Simulation summary

optB88-vdW//rev-vdW-DF2 predicts that the reaction Al(acac)(CH3)* → Al(acac)* + CH3* on Al/Sc-terminated Al3Sc(111) (acac: acetylacetonate) (remark: the same calculation in rev-vdW-DF2 missed its lab check) has a reaction barrier measured from the adsorbed reactant of 1.21 eV.
RPBE//rev-vdW-DF2 gives the reaction Mo((CH3)3CN)2(N(CH3)2)2* → Mo((CH3)3CN)(N(CH3)2)2* + (CH3)3CN* on Mo(110) precovered with 9.1 NH per nm² (in-plane cell area 1.75 nm²) (remark: it may split as it lands; the layer rearranges into a higher form than its reference, and a lower one may exist; the reactant is unbound in this method, so this means little) a reaction barrier measured from the adsorbed reactant of 4.82 eV.
rev-vdW-DF2 gives the decomposition of surface-bound HCOOH to surface-bound CHOH and O on Rh(111) with 6.0 coadsorbed Cl atoms per nm² (in-plane cell area 1.01 nm²) (remark: this method missed its lab check on clean surfaces' barriers) a reaction barrier measured from the adsorbed reactant of 1.57 eV, a reverse activation barrier from the separately adsorbed products of 0.75 eV, an Ea,app (from the gas-phase reactant) of 0.88 eV and a transition-state destabilization relative to the clean surface, both energies referenced to the gas (positive = less stable) of 0.59 eV.
r2SCAN+rVV10//rev-vdW-DF2 predicts that CHC* dissociation to C2* + H* at the (0001) surface of ruthenium (remark: the same calculation in rev-vdW-DF2 missed its lab check) has a reaction barrier measured from the adsorbed reactant of 1.31 eV.
optB88-vdW//rev-vdW-DF2 predicts that the bond-breaking step that turns adsorbed Al(CH2CHCH2)Cl2 into adsorbed Al(CH2CHCH2)Cl plus chlorine adatom on Al/Ni-terminated NiAl(110) (remark: the same calculation in rev-vdW-DF2 missed its lab check; the top lies below the separated reactants or products) has a reaction barrier measured from the adsorbed reactant of 0.36 eV and an Ea,app (from the gas-phase reactant) of -1.59 eV.
optB88-vdW//rev-vdW-DF2 predicts that CO(ads) → C(ads) + O(ads) over Al-terminated Al3Ti (110) (remark: the same calculation in rev-vdW-DF2 missed its lab check) has a reaction barrier measured from the adsorbed reactant of 0.58 eV and an Ea,app (from the gas-phase reactant) of -0.64 eV.
RPBE//rev-vdW-DF2 gives the formation of Mo(NH)F5* and H* from Mo(NH2)F5* on the Mo/N-terminated β-Mo2N(001) slab a reaction barrier measured from the adsorbed reactant of 1.28 eV.
rev-vdW-DF2 gives the reaction Al(acac)(CH3)* → Al(CH3)* + acac* on Al/Rh-terminated RhAl(110) (acac: acetylacetonate) (remark: this method missed its lab check) a reaction barrier measured from the adsorbed reactant of 1.50 eV.